Within r2SCAN+rVV10, Ag2CdSnS4 (I-42m) is found to have a shear modulus μ of 13 GPa and a Young's modulus of 36 GPa.

L12 Mn$_3$Sb (Pm$\bar{3}$m, cubic) was studied in r2SCAN, where its shear modulus μ equals 43 GPa and its Young's modulus equals 106 GPa.

Ti$_4$Ga$_3$C$_6$ (P6$_3$/mmc, hexagonal) was studied in r2SCAN, where its shear modulus μ equals 148 GPa and its Young's modulus equals 357 GPa.

Within r2SCAN, Mg8Se7S (F-43m) is found to have a shear modulus μ of 18 GPa and a Young's modulus of 49 GPa.

Rb$_2$Ca$_2$Si$_2$O$_7$ (P$\bar{3}$1m, trigonal) was studied in r2SCAN+rVV10, where its shear modulus μ equals 57 GPa and its Young's modulus equals 145 GPa.

Within r2SCAN, tetragonal HoPr2Si2 (No. 127) is found to have a shear modulus μ of 49 GPa and a Young's modulus of 120 GPa.

Sc5GeTe4 (I4/m) was studied in r2SCAN+rVV10, where its shear modulus μ equals 39 GPa and its Young's modulus equals 99 GPa.

Within r2SCAN, Y2TcAl3 (P63/mmc) is found to have a shear modulus μ of 62 GPa and a Young's modulus of 155 GPa.